| formula | case | method | remark | result |
|---|---|---|---|---|
| aqueous-phase oxidation of Ga(OH)₂(H₂O)-AsH₂ (a model cluster for GaAs) with Br₂ at the Ga-As bond | reactants plus 3 explicit H2O, etchant conc. 1 M, multistep oxidative route | ωB97M-V/C-PCM//B3LYP-D4 | this method missed its lab check; rough, as its top isn't a saddle; the metal has fewer neighbors than in many solids, so may react far more easily than its film; the metal may hold too few waters; ωB97M-V's barriers on metals are below measured ones | largest free energy barrier at 25 °C measured from the reactants or any preceding minimum 6.4 kJ mol⁻¹; log10 of the reaction rate per bond in 1/s from the Eyring equation at 25 °C with 1 M etchant 11.7 |
| aqueous oxidation of the Si-H bond of Si(OSiH3)3-H (a cluster model of silicon's native oxide) by peracetic acid | reactants plus 3 explicit H2O, etchant conc. 1 M, multistep oxidative route | PBE0-D3(BJ)/SMD//B3LYP-D4 | this method missed its lab check | largest free energy barrier at 25 °C measured from the reactants or any preceding minimum 96.0 kJ mol⁻¹; log10 of the reaction rate per bond in 1/s from the Eyring equation at 25 °C with 1 M etchant -4.0 |
| aqueous GeH₂(GeH₃)–H + F⁻ reaction (Ge–H scission, cluster model of germanium) | microsolvated by 3 additional H2O, c(etchant) = 1 mol/L, direct path without an adduct | LC-ωPBE-D3(BJ)/SMD//B3LYP-D4 | this method missed its lab check; ωB97M-V's barriers for Ge and SiGe are far above those from measured etch rates | largest free energy barrier at 25 °C measured from the reactants or any preceding minimum 180.3 kJ mol⁻¹; log10 of the reaction rate per bond in 1/s from the Eyring equation at 25 °C with 1 M etchant -18.8 |
| aqueous cleavage of the Si-O bond of SiF-O at a corner of the cage Si4O6, whose other corners bear H (a cluster model of SiO2) by HF | 3 additional explicit water molecules, 1 M etchant, associative pathway, not the lowest path found | ωB97M-V/C-PCM//B3LYP-D4 | this method missed its lab check; rough, as a constrained structure stands in for a saddle | largest free energy barrier at 25 °C measured from the reactants or any preceding minimum 47.6 kJ mol⁻¹ |
| the aqueous cleavage of the Si-O bond of Si(CH3)2(OH)-OH (a cluster model of a low-k organosilicate) by F⁻ | 3 further explicit waters, etchant at 1 mol/L, associative path | DLPNO-CCSD(T)/CBS//B3LYP-D4 plus ωB97M-V/SMD solvation | this method missed its lab check | largest free energy barrier at 25 °C measured from the reactants or any preceding minimum 100.6 kJ mol⁻¹; log10 of the reaction rate per bond in 1/s from the Eyring equation at 25 °C with 1 M etchant -4.8 |
| the aqueous cleavage of the Si-O bond of Si(OSiH3)(OH)2-OSiH3 (a cluster model of SiO2) by water (helped by H3PO4) | 3 further explicit waters, etchant at 1 mol/L, an alternative to the lowest path found, associative path | ωB97M-V/C-PCM//B3LYP-D4 | this method missed its lab check | largest free energy barrier at 25 °C measured from the reactants or any preceding minimum 98.5 kJ mol⁻¹ |
| aqueous cleavage of the Si-O bond of Si(OSi(OH)3)2F-OSi(OH)3 (a cluster model of SiO2) by water (helped by H3PO4) | 3 additional explicit water molecules, 1 M etchant, associative mechanism | ωB97M-V/SMD//B3LYP-D4 | this method missed its lab check | largest free energy barrier at 25 °C measured from the reactants or any preceding minimum 66.7 kJ mol⁻¹; log10 of the reaction rate per bond in 1/s from the Eyring equation at 25 °C with 1 M etchant 1.1; log10 of the bimolecular Eyring rate constant per bond (L mol⁻¹ s⁻¹, 25 °C, dilute limit) 1.1 |
| aqueous reaction in which the HO₂⁻ anion oxidizes the silicon–germanium bond of the SiGe model cluster Si(OH)₃-GeH₃ | reactants plus 3 explicit H2O, etchant conc. 1 M, multistep oxidative route | LC-ωPBE-D3(BJ)/SMD//B3LYP-D4 | this method missed its lab check; ωB97M-V's barriers for Ge and SiGe are far above those from measured etch rates | largest free energy barrier at 25 °C measured from the reactants or any preceding minimum 63.8 kJ mol⁻¹; log10 of the reaction rate per bond in 1/s from the Eyring equation at 25 °C with 1 M etchant 1.6 |
| aqueous-phase reaction of OH⁻ with SiHF₂-SiH₃ (Si cluster model) that breaks the Si-Si bond | 3 additional explicit water molecules, 1 M etchant, associative pathway, not the lowest path found | DLPNO-CCSD(T)/CBS//B3LYP-D4 plus ωB97M-V/SMD solvation | this method missed its lab check; rough, as a constrained structure stands in for a saddle | largest free energy barrier at 25 °C measured from the reactants or any preceding minimum 47.9 kJ mol⁻¹ |
| the aqueous cleavage of the Si-N bond of Si(NH2)2F-N(SiH3)2 (a cluster model of silicon nitride) by water (helped by H3PO4) | 3 further explicit waters, etchant at 1 mol/L, an alternative to the lowest path found, associative path | r²SCAN-D4/SMD//B3LYP-D4 | this method missed its lab check; ωB97M-V's Si-N barriers are far below those from measured etch rates | largest free energy barrier at 25 °C measured from the reactants or any preceding minimum 38.2 kJ mol⁻¹ |
| wet-etch step in which aqueous OH⁻ breaks the Si-O bond of the SiO₂ cluster model Si(OH)₂F-OSiH₃ | no further explicit waters, etchant at 1 mol/L, associative path | PBE0-D3(BJ)/SMD//B3LYP-D4 | this method missed its lab check; with so few waters the separated reactants lie too high, so the etchant seems too reactive | largest free energy barrier at 25 °C measured from the reactants or any preceding minimum 58.5 kJ mol⁻¹; log10 of the reaction rate per bond in 1/s from the Eyring equation at 25 °C with 1 M etchant 2.5 |
| aqueous-phase hydrolysis of the Si-O linkage by water in the Si(OH)₃-OSiH₃ cluster representing SiO₂ | 1 further explicit water, in pure water, associative path | r²SCAN-D4/SMD//B3LYP-D4 | this method missed its lab check | largest free energy barrier at 25 °C measured from the reactants or any preceding minimum 100.1 kJ mol⁻¹; log10(k_Eyring/s⁻¹) per bond at 25 °C in pure water -4.7 |
| aqueous oxidation of the Si-Si bond of SiH2(SiH3)-SiH3 (a cluster model of silicon) by H2O2 with H3O⁺ | microsolvated by 3 additional waters, 1 M etchant with its components preassociated, oxidation in a single step | ωB97M-V/C-PCM//B3LYP-D4 | this method missed its lab check; probably too high, as this functional overestimates saddles with a long O-O bond | largest free energy barrier at 25 °C measured from the reactants or any preceding minimum 135.4 kJ mol⁻¹; log10 of the per-bond transition state theory rate in s⁻¹ at 25 °C with 1 M preformed etchant complex -10.9 |
| the aqueous cleavage of the Si-Cl bond of Si(OSiH3)3-Cl (a cluster model of SiO2 with leftover Cl) by water | 3 further explicit waters, in pure water, direct path with no adduct | ωB97M-V/C-PCM//B3LYP-D4 | this method missed its lab check | largest free energy barrier at 25 °C measured from the reactants or any preceding minimum 47.7 kJ mol⁻¹; log10(k_Eyring/s⁻¹) per bond at 25 °C in pure water 4.4 |
| aqueous scission of the yttrium–oxygen bond in YF₂(H₂O)-OY(OH)₂(H₂O) (a molecular model for Y₂O₃) by HF in the presence of H₃O⁺ | with 3 extra waters treated explicitly, 1 mol L⁻¹ preassembled etchant, metal first coordinates the incoming group | r²SCAN-D4/SMD//B3LYP-D4 | this method missed its lab check; the metal has fewer neighbors than in many solids, so may react far more easily than its film; the metal may hold too few waters; ωB97M-V's barriers on metals are below measured ones; forms with a further bridge, which can be much lower, were left out | largest free energy barrier at 25 °C measured from the reactants or any preceding minimum 34.4 kJ mol⁻¹; log10 of the per-bond transition state theory rate in s⁻¹ at 25 °C with 1 M preformed etchant complex 6.8 |
| the aqueous cleavage of the Si-Si bond of Si(OSiH3)(SiH3)(OH)-SiH3 (a cluster model of silicon with oxygen) by F⁻ | 3 further explicit waters, etchant at 1 mol/L, an alternative to the lowest path found, associative path | ωB97M-V/C-PCM//B3LYP-D4 | this method missed its lab check | largest free energy barrier at 25 °C measured from the reactants or any preceding minimum 44.5 kJ mol⁻¹ |
| reaction in water in which peracetic acid oxidizes the Si–Si bond of Si(SiH₃)₃–SiH₃ (a molecular model of silicon) | oxidation by a one-step mechanism, 1 mol dm⁻³ etchant, 3 explicit water molecules added | ωB97M-V/SMD//B3LYP-D4 | this method missed its lab check | largest free energy barrier at 25 °C measured from the reactants or any preceding minimum 108.0 kJ mol⁻¹; log10 of the reaction rate per bond in 1/s from the Eyring equation at 25 °C with 1 M etchant -6.1; log10 of the bimolecular Eyring rate constant per bond (L mol⁻¹ s⁻¹, 25 °C, dilute limit) -6.1 |
| the aqueous cleavage of the Si-N bond of Si(NH2)3-NHSi(OH)3 (a cluster model of silicon nitride) by F⁻ | 3 further explicit waters, etchant at 1 mol/L, associative path | r²SCAN-D4/SMD//B3LYP-D4 | this method missed its lab check; ωB97M-V's Si-N barriers are far below those from measured etch rates | largest free energy barrier at 25 °C measured from the reactants or any preceding minimum 42.8 kJ mol⁻¹; log10 of the reaction rate per bond in 1/s from the Eyring equation at 25 °C with 1 M etchant 5.3 |
| aqueous-phase HF attack that cleaves the Hf–O bond of the Hf-silicate model cluster Hf(OH)₃-OSi(OH)₃ | 3 additional explicit water molecules, 1 M etchant, pathway in which the metal first binds the incoming group | ωB97M-V/C-PCM//B3LYP-D4 | this method missed its lab check; the metal has fewer neighbors than in many solids, so may react far more easily than its film; the metal may hold too few waters; ωB97M-V's barriers on metals are below measured ones; forms with a further bridge, which can be much lower, were left out | largest free energy barrier at 25 °C measured from the reactants or any preceding minimum 74.7 kJ mol⁻¹; log10 of the reaction rate per bond in 1/s from the Eyring equation at 25 °C with 1 M etchant -0.3 |
| aqueous-phase reaction of HF₂⁻ with Si(OH)₃-SiH₃ (Si cluster model) that breaks the Si-Si bond | 4 additional explicit water molecules, 1 M etchant, associative mechanism | ωB97M-V/C-PCM//B3LYP-D4 | this method missed its lab check | largest free energy barrier at 25 °C measured from the reactants or any preceding minimum 45.2 kJ mol⁻¹; log10 of the reaction rate per bond in 1/s from the Eyring equation at 25 °C with 1 M etchant 4.9 |
| the aqueous cleavage of the Si-H bond of Si(SiH3)(CH3)(OH)-H (a cluster model of silicon with carbon) by water | 3 further explicit waters, in pure water, an alternative to the lowest path found, associative path | ωB97M-V/SMD//B3LYP-D4 | this method missed its lab check | largest free energy barrier at 25 °C measured from the reactants or any preceding minimum 122.6 kJ mol⁻¹ |
| H₃O⁺-assisted Si–O bond cleavage by HF in the low-k organosilicate cluster model Si(CH₃)(OH)₂-OH in aqueous solution | microsolvated by 3 additional H2O, c(preassociated etchant) = 1 mol/L, competing associative path, not the lowest path found | PBE0-D3(BJ)/SMD//B3LYP-D4 | this method missed its lab check | largest free energy barrier at 25 °C measured from the reactants or any preceding minimum 69.2 kJ mol⁻¹ |
| aqueous cleavage of the Al-O bond of [AlF2(H2O)3-OH2]⁺ by water | +3 explicit H2O, pure H2O, H2O exchange | DLPNO-CCSD(T)/CBS//B3LYP-D4 plus ωB97M-V/SMD solvation | this method missed its lab check; ωB97M-V's barriers on metals are below measured ones | largest free energy barrier at 25 °C measured from the reactants or any preceding minimum 30.9 kJ mol⁻¹; log10(k_Eyring/s⁻¹) per bond at 25 °C in pure water 7.4 |
| the aqueous cleavage of the Ge-Sn bond of GeH2(OH)-SnH3 (a cluster model of GeSn) by OH⁻ | 3 further explicit waters, etchant at 1 mol/L, direct path with no adduct | LC-ωPBE-D3(BJ)/SMD//B3LYP-D4 | this method missed its lab check | largest free energy barrier at 25 °C measured from the reactants or any preceding minimum 86.0 kJ mol⁻¹; log10 of the reaction rate per bond in 1/s from the Eyring equation at 25 °C with 1 M etchant -2.3 |
| Si–N bond cleavage by OH⁻ at Si(OH)₂-NH in the Si(OH)₂NH(SiH₂NH) ring (silicon nitride cluster model) in aqueous solution | microsolvated by 3 extra waters, 1 mol/L etchant, direct reaction without forming an adduct, not the most favorable path found | ωB97M-V/SMD//B3LYP-D4 | this method missed its lab check; ωB97M-V's Si-N barriers are far below those from measured etch rates | largest free energy barrier at 25 °C measured from the reactants or any preceding minimum 47.5 kJ mol⁻¹ |
| wet-etch step in which aqueous H₃O⁺ hydrolyzes the Si-C bond of a Si(OH)₃-C(SiH₃)₃ cluster representing SiC or SiCO | microsolvated by 3 extra waters, 1 mol/L etchant, direct reaction without forming an adduct, not the most favorable path found | ωB97M-V/SMD//B3LYP-D4 | this method missed its lab check; probably too high, as the hydronium must stay beside the bond | largest free energy barrier at 25 °C measured from the reactants or any preceding minimum 180.2 kJ mol⁻¹ |
| cleavage of the Si–H bond in Si(SiH₃)F₂-H (Si cluster model) by aqueous OH⁻ | 3 additional explicit water molecules, 1 M etchant, associative pathway, not the lowest path found | PBE0-D3(BJ)/SMD//B3LYP-D4 | this method missed its lab check; rough, as a constrained structure stands in for a saddle | largest free energy barrier at 25 °C measured from the reactants or any preceding minimum 62.6 kJ mol⁻¹ |
| the aqueous cleavage of the Si-Si bond of SiH2(OH)-Si(SiH3)3 (a cluster model of silicon) by water | 3 further explicit waters, in pure water, direct path with no adduct | PBE0-D3(BJ)/SMD//B3LYP-D4 | this method missed its lab check | largest free energy barrier at 25 °C measured from the reactants or any preceding minimum 74.3 kJ mol⁻¹; log10(k_Eyring/s⁻¹) per bond at 25 °C in pure water -0.2 |
| Si–O bond cleavage in Si(OSiH₃)₂(OH)-OSiH₃ (a cluster model of SiO₂) by HF in aqueous solution | 3 additional explicit water molecules, 1 M etchant, associative mechanism | ωB97M-V/SMD//B3LYP-D4 | this method missed its lab check | largest free energy barrier at 25 °C measured from the reactants or any preceding minimum 58.8 kJ mol⁻¹; log10 of the reaction rate per bond in 1/s from the Eyring equation at 25 °C with 1 M etchant 2.5; log10 of the bimolecular Eyring rate constant per bond (L mol⁻¹ s⁻¹, 25 °C, dilute limit) 2.5 |
| Si-O bond-breaking step in the wet etch of Si(OSiH₃)₂(CH₃)-OSiH₃ (low-k organosilicate glass cluster model) by aqueous HF with HCl | microsolvated by 3 additional H2O, c(preassociated etchant) = 1 mol/L, competing associative path, not the lowest path found | ωB97M-V/C-PCM//B3LYP-D4 | this method missed its lab check | largest free energy barrier at 25 °C measured from the reactants or any preceding minimum 91.4 kJ mol⁻¹ |
| Si–O bond cleavage in Si(OH)F₂-OSiH₃ (SiO₂ cluster model) by OH⁻ and N(CH₃)₄⁺ in aqueous solution | associative reaction path, 1 M etchant as a preformed complex, 3 added explicit waters | ωB97M-V/C-PCM//B3LYP-D4 | this method missed its lab check | largest free energy barrier at 25 °C measured from the reactants or any preceding minimum 59.4 kJ mol⁻¹; log10 of the per-bond transition state theory rate in s⁻¹ at 25 °C with 1 M preformed etchant complex 2.4 |
| wet-etch step in which aqueous OH⁻ breaks the Ga-P bond of the GaP cluster model Ga(OH)₂(H₂O)-PH₂ | 4 additional explicit water molecules, 1 M etchant, hydrolysis | ωB97M-V/SMD//B3LYP-D4 | this method missed its lab check; the vibrations don't confirm a saddle; the metal has fewer neighbors than in many solids, so may react far more easily than its film; the metal may hold too few waters; ωB97M-V's barriers on metals are below measured ones | largest free energy barrier at 25 °C measured from the reactants or any preceding minimum 91.2 kJ mol⁻¹; log10 of the reaction rate per bond in 1/s from the Eyring equation at 25 °C with 1 M etchant -3.2 |